Computed values

[r2SCAN] BrI5PbTh [Cc]: volume = 45.0 Å³/atom
[r2SCAN] C4GaV8 [P-1], neutral vacant carbon site (Va_C) (site 2 of 2), 26-atom supercell, referenced to the pure elements: formation energy = 2.57 eV